Calculated properties

La2Rh4Ga3Ge (P-4m2) / r2SCAN / orbital-resolved DOS at EF for La 5d (eV⁻¹ per La atom) 0.62 / orbital-resolved DOS at EF for La 4f (eV⁻¹ per La atom) 0.090 / orbital-resolved DOS at EF for Rh 4d (eV⁻¹ per Rh atom) 0.45 / orbital-resolved DOS at EF for Ga 4s (eV⁻¹ per Ga atom) 0.044 / orbital-resolved DOS at EF for Ga 4p (eV⁻¹ per Ga atom) 0.36 / orbital-resolved DOS at EF for Ge 4s (eV⁻¹ per Ge atom) 0.034
Er6MnBi2 (P-62m) / r²SCAN+rVV10 / orbital-resolved DOS at EF for Er 5d (eV⁻¹ per Er atom) 0.46 / orbital-resolved DOS at EF for Mn 3d (eV⁻¹ per Mn atom) 0.12 / orbital-resolved DOS at EF for Bi 6s (eV⁻¹ per Bi atom) 0.004 / orbital-resolved DOS at EF for Bi 6p (eV⁻¹ per Bi atom) 0.052